Computed values

compound & symmetry & system & method & remark & result \\
\hline
adsorbed layer of H atoms on Al-terminated Al3Ta(110) & - & periodic surface cell of 1.4 square nanometres & RPBE//rev-vdW-DF2 & not checked against measurements; lies above a mixture of thinner and denser layers in rev-vdW-DF2 & mean formation energy per adsorbate (4.3 per nm², against H2(g)) 0.00 eV \\
aqueous [MoF3(OH)(H2O)2] complex & - & distorted octahedral, triplet & ωB97M-V/SMD//B3LYP-D4 with no outer waters & - & HOMO energy -8.676 eV; LUMO energy (may be a diffuse state) -0.116 eV; continuum solvation energy -164.5 kJ/mol; dipole moment 14.25 D \\
Cu & Fm-3m & free-standing 0.62 nm thick (111) film, 3 atomic layers, with 9 H atoms/nm² adsorbed in an ordered layer on the top face & r2SCAN & - & density of states at the Fermi level (per atom of the conductor) 0.236 states/(eV atom) \\
Si(100)-(2×1), with one OH and one H on each dimer, and every OH on the same side of the row & - & O atom (in a molecule with no bond to the surface; bonded to H and C; accepting an H bond from O, donating an H bond to O) of intact adsorbed EtOH, coverage 0.85 per nm² & r2SCAN+rVV10 & - & bond length O-H 0.98 Å; bond length O-C 1.43 Å; hydrogen-bond length from H to its acceptor (accepted from O) 1.64 Å; hydrogen-bond length from H to its acceptor (donated to O) 1.79 Å; height above the adsorbate-free surface's top heavy atom 1.4 Å \\
isolated neutral Ga–Te atom pair & - & lowest electronic state found, relative to the separated-atom limit & scalar-relativistic ωB97M-V & not checked against measurements & interaction energy (1.4 Å apart) 29.14 eV; interaction energy (1.5 Å apart) 18.33 eV; interaction energy (1.6 Å apart) 11.01 eV; interaction energy (1.8 Å apart) 2.703 eV; interaction energy (2 Å apart) -0.932 eV; interaction energy (2.2 Å apart) -2.300 eV \\
zinc oxide ZnO & - & nitrogen on the oxygen site neighboring an interstitial hydrogen atom, charge +1, spin 1/2, about Cs symmetry, nucleus: Zn with 3 O at 1.89 to 1.91 Å, 1 H at 2.17 Å and 1 N at 2.30 Å, 2.3 Å from the atom with the most spin & r2SCAN on HSE06 geometries & - & quadrupole coupling eQVzz/h of ⁶⁷Zn 52.6 MHz; net spin on the atom (in its Voronoi cell) 0.037 electrons \\
TaCl5 adsorbed on bare MgO(100) & - & coverage 0.71 per nm², intact & r2SCAN+rVV10 & a bond of the surface opens & net Bader charge on the adsorbate -0.45 e; vacuum level shift on adsorption 1.33 eV \\
an isolated pair of neutral Kr and Sb atoms & - & lowest electronic state found, relative to the separate atoms & scalar-relativistic Hartree-Fock & not checked against measurements & interaction energy (2.2 Å apart) 4.786 eV; interaction energy (2.4 Å apart) 3.330 eV; interaction energy (2.6 Å apart) 2.208 eV; interaction energy (2.8 Å apart) 1.346 eV; interaction energy (3 Å apart) 0.817 eV; interaction energy (3.25 Å apart) 0.433 eV \\
gaseous AlMe2(SH) & - & name: dimethyl(sulfanyl)aluminium & ωB97M-V without VV10//ωB97X-D3(BJ) & not checked against measurements & mean static electronic polarizability 11.1 Å³ \\
tetragonal ZrSiO4 & No. 141 & phosphorus on the silicon site, in the q = +1 charge state & r2SCAN & such values missed their lab check; the frozen core may make Si's shifts 10 to 20% too large & initial-state Si 2p binding-energy shift from the perfect crystal (one atom 3.6 Å from the defect's centre) 0.25 eV \\
Zr-doped polar orthorhombic (Pca2_1) HfO2 with Zr on 75% of cation sites, the dopants filling adjacent cation planes normal to the polar phase's c axis in turn & - & supercell of Zr24Hf8O64, σij = 0 for all components & r2SCAN & - & lattice constant a 5.276 Å; lattice constant b 5.061 Å; lattice constant c 5.088 Å \\
scandium-doped AlN, hexagonal BN-like polymorph with planarity enforced, 8.33% cation-site doping & - & pinned to the wurtzite polymorph's (0001) surface mesh, biaxial in-plane strain of +1%, cation disorder from a single Al44Sc4N48 SQS & r2SCAN & not checked against measurements & energy relative to the wurtzite film 311.4 meV per formula unit \\
pristine (0001) facet of α-phase Al2O3 & - & Cl atom (in Cl2Hf; bonded to Hf, and to Al of the surface; one of 2 alike) of the adsorbed product of the step HfCl3* → HfCl2* + Cl* (earlier: HfCl4 dissociates at its bond to Cl), 0.73 nm⁻² coverage & PBEsol ΔSCF on r2SCAN+rVV10 geometries & its lab check passed, but had no case like this; the product may have lower forms & core-level Cl 2p3/2 binding energy (from the vacuum level of the adsorbate-free surface, calibrated to one measured line) 205.14 eV \\
amorphous In-Ga-Zn oxide (In:Ga:Zn = 1:2:1) & - & In atom (neighbours O at 2.07, 2.09, 2.12 and 2.23 Å; nearest metal Ga at 2.87 Å; 1.93 Å from the defect) at an O vacancy (charge +1; the missing O was bonded to 1 In, 2 Ga and 1 Zn; nearest metals Ga at 1.8 Å, In at 1.9 Å, Ga at 2.1 Å, Zn at 2.5 Å and Zn at 3.5 Å) & r2SCAN & a learned potential made the glass; this form is never the stable one in HSE06 & net s spin on the atom (in its PAW sphere) 0.039 electrons; net p spin on the atom (in its PAW sphere) 0.066 electrons; net d spin on the atom (in its PAW sphere) 0.016 electrons \\
yttrium and gadolinium co-doped monoclinic Hf0.5Zr0.5O2 (P21/c) on 3.12% and 3.12% of cation sites respectively, with 1.56% of O sites vacant for charge compensation & - & stress-free, Hf15Zr15YGdO63 SQS supercell, one configuration & r2SCAN & - & mean static permittivity (at fixed strain) 18.6; lowest principal static permittivity (at fixed strain) 15.8; middle principal static permittivity (at fixed strain) 19.2; highest principal static permittivity (at fixed strain) 20.8 \\
association complex formed by ScBr3 and Al(CH3)2Cl in the gas phase before they exchange ligands to yield ScBr2Cl and Al(CH3)2Br & - & calculated as a singlet & ωB97X-D3(BJ) & - & Al-Br distance (bond that the reaction forms) 2.47 Å; Al-Br Mayer bond order (bond that the reaction forms) 0.54 \\